{"formula": "Ru2VO6", "sg": "Cmmm, No. 65", "xc": "HSEsol", "remark": "doubtful: it includes the strain energy of another functional's geometry", "energy per atom referenced to the P42/mnm atomic arrangement [meV per atom]": -15.63}
{"formula": "MgBi2O6", "sg": "P-421m", "xc": "SOGGA", "energy per atom referenced to the P42/mnm atomic arrangement [meV per atom]": 100.5}
{"formula": "PdTa2O6", "sg": "Cmmm, No. 65", "xc": "WC", "remark": "doubtful: it includes the strain energy of another functional's geometry", "energy per atom referenced to the P42/mnm atomic arrangement [meV per atom]": 38.85}
{"formula": "CuTa2O6", "sg": "P-421m", "xc": "WC", "remark": "doubtful: it includes the strain energy of another functional's geometry", "energy per atom referenced to the P42/mnm atomic arrangement [meV per atom]": 8.493}
{"formula": "Mn6C2O", "sg": "Cmmm, No. 65", "xc": "HSE", "remark": "doubtful: it includes the strain energy of another functional's geometry", "energy per atom referenced to the P42/mnm atomic arrangement [meV per atom]": -65.54}
{"formula": "NiTa2O6", "sg": "P-421m, No. 113", "xc": "PBE0", "remark": "doubtful: it includes the strain energy of another functional's geometry", "energy per atom referenced to the P42/mnm atomic arrangement [meV per atom]": 21.37}